Compound; Space group; Method; Result
ZnH4C4O4; C2; DFT (r2SCAN); "O 2p orbital occupancy per atom 4.8; normalized first moment of the occupied O 2p projected density of states about the VBM -2.90 eV"
TeO₃; Pnna; DFT (r2SCAN); "elastic modulus c44 63.2 GPa; elastic modulus c55 61.5 GPa; elastic modulus c66 22.1 GPa"
CaCo₃; R3̄m; DFT (r2SCAN); net magnetization 1.17 μB per atom
C₁₄H₁₄F₃NO₂; P1̄; r2SCAN+rVV10 shifted to the HSE06 gap; "index of refraction at 38° to the b-axis for a wavelength of 589 nm 1.59; n(589 nm) at 26° from c 1.71; 589 nm refractive index along an indicatrix axis inclined at 16° to a 1.76"
Ta2Tc; I4/mmm; DFT (r2SCAN); computed band-gap energy 0.00 eV
TaNbIrPt; Pmmm; DFT (r2SCAN); "intensity reflection coefficient at 450 nm 59 %; intensity reflection coefficient at 550 nm 57 %; intensity reflection coefficient at 633 nm 54 %; intensity reflection coefficient at 650 nm 54 %"
LaZn; Pnma; DFT (r2SCAN); "Zn quadrupolar coupling constant C_Q (absolute value) 17.1 MHz; highest-frequency Zn NQR line 5.02 MHz"
Mg₅Rh₄Ga₂; P1̄; DFT (r2SCAN); "Rh 4d PDOS at E_F (states/eV/Rh atom) 0.25; Ga 4s PDOS at E_F (states/eV/Ga atom) 0.027; Ga 4p PDOS at E_F (states/eV/Ga atom) 0.29"
Ca₂Ir₃Ga; R3̄m; DFT (r2SCAN); "Ir 5d orbital occupancy per atom 8.3; occupied Ir 5d band centre relative to E_F -2.45 eV; Ga 4s orbital occupancy per atom 1.3; occupied Ga 4s band centre relative to E_F -7.40 eV; Ga 4p orbital occupancy per atom 2.5; occupied Ga 4p band centre relative to E_F -3.50 eV"
alpha-CrF₄; -; r2SCAN+U+rVV10; mean Cr spin moment together with the spin it induces in its surroundings 2 μ_B
V₄SnC₂S; P6̄m2; DFT (r2SCAN); B_0 163 GPa
Ba₃Pt₂Ga₉; Immm; DFT (r2SCAN); "L* 79; a* 1; CIE 1976 b* coordinate 2; C* value in CIELAB color space 2"